DFT (r2SCAN) gives InB4O7 (Pmn21) an energy offset ΔE to the next same-spin valence band of 0.00 eV.

r2SCAN+U+rVV10 predicts that rhombohedral SnV3Cl8 (R-3m, #166) has an energy offset ΔE to the next same-spin valence band of 0.43 eV.

r2SCAN+rVV10 gives triclinic C24H28Co2 (P-1, #2) an energy offset ΔE to the next same-spin valence band of 1.09 eV.

DFT (r2SCAN) predicts that cubic Tb2Ru2O7 (Fd-3m, #227) has an energy offset ΔE to the next same-spin valence band of 0.00 eV.

r2SCAN+U gives KFe3(HAsO4)2(AsO4)2 (C2/c) an energy offset ΔE to the next same-spin valence band of 0.01 eV.

r2SCAN+U+rVV10 gives monoclinic NaTlMnCl4 (P2_1/m, #11) an energy offset ΔE to the next same-spin valence band of 0.02 eV.

r2SCAN+U predicts that CuMgMn3O8 (Cm) has an energy offset ΔE to the next same-spin valence band of 0.55 eV.

r2SCAN+U gives Cr2Ti6O15 (P-1) an energy offset ΔE to the next same-spin valence band of 0.24 eV.

r2SCAN+rVV10 gives OsI2F2 (Cmmm) an energy offset ΔE to the next same-spin valence band of 0.59 eV.

DFT (r2SCAN) predicts that monoclinic K5YbMo4O16 (C2/c, #15) has an energy offset ΔE to the next same-spin valence band of 0.00 eV and a splitting between the highest spin-up and highest spin-down valence states of 0.24 eV.

DFT (r2SCAN) gives rhombohedral Lu6NpO12 (R-3, #148) an energy offset ΔE to the next same-spin valence band of 0.10 eV and a splitting between the highest spin-up and highest spin-down valence states of 0.13 eV.

DFT (r2SCAN) gives PuNbO6 (R-3) an energy offset ΔE to the next same-spin valence band of 0.02 eV.

DFT (r2SCAN) predicts that tetragonal Cs2AgHgF6 (I4/mmm, #139) has an energy offset ΔE to the next same-spin valence band of 0.30 eV.

r2SCAN+U predicts that tetragonal LiFeAlF6 (P4_2nm, #102) has an energy offset ΔE to the next same-spin valence band of 0.00 eV and a splitting between the highest spin-up and highest spin-down valence states of 1.86 eV.

DFT (r2SCAN) gives triclinic BaYMnS4 (P-1, #2) an energy offset ΔE to the next same-spin valence band of 0.05 eV.

r2SCAN+U gives trigonal TlFeIrO6 (P312, #149) an energy offset ΔE to the next same-spin valence band of 0.09 eV.